Compound  Symmetry  System  Functional  Remark  Result
bare (010) face of beta-Ga₂O₃  -  surface Ga atom (bonded to 3 O, and to O of the adsorbate; 0.4 Å below the adsorbate-free surface's top heavy atom) beside intact adsorbed acetic acid, coverage 0.73 × 10¹⁴ cm⁻²  PBEsol ΔSCF on r2SCAN+rVV10 geometries  its lab check passed, but had no case like this; the surface is metastable, as it has a lower form; its calibration, in a metal, may not carry over; at best metastable, as a reacted form is lower; a bond of the surface opens  Ga 2p3/2 core-level binding energy (CLBE, from the surface's pre-adsorption vacuum level, aligned to one measured peak) 1123.15 eV
cubic magnesium oxide (MgO)  Fm-3m  cleavage along the (111) plane, cleavage between adjacent O and Mg planes spaced 1.21 Å apart  r2SCAN  -  traction at a rigid opening displacement of 0.15 Å 32.5 GPa; traction at a rigid opening displacement of 0.3 Å 56.8 GPa; traction at a rigid opening displacement of 0.45 Å 73.3 GPa; traction at a rigid opening displacement of 0.6 Å 83.1 GPa; traction at a rigid opening displacement of 0.8 Å 87.2 GPa; traction at a rigid opening displacement of 1.05 Å 80.1 GPa
hexagonal La₂O₃(0001) hydroxylated to 10.0 OH groups/nm²  -  surface O atom (bonded to H and 2 La; donating an H bond to S; 0.1 Å below the adsorbate-free surface's top heavy atom; one of 2 alike) beside reacted H2S (split into SH (on La) and H (on O)), coverage 0.83 × 10¹⁴ cm⁻²  r2SCAN on r2SCAN+rVV10 geometries  one of several forms of this termination; the surface is metastable, as it has a lower form; other products may be lower; a little less sure, as it converged slowly  atoms-in-molecules (AIM) charge on O with the core vacancy present and its charge counted -0.87 e
zinc-blende AlAs  F-43m  C on As's site next to a vacancy of As, charge 0, Cs symmetry, local vibrational mode: the 9th highest of 11 found about its light atoms, mostly of atoms other than the defect's C, in a phonon gap  r2SCAN  its lab check passed, but had no case like this; the defect has a further local mode, which wasn't calculated  change in harmonic wavenumber when the defect's carbon-12 atom is replaced by carbon-13 -1.1 cm^-1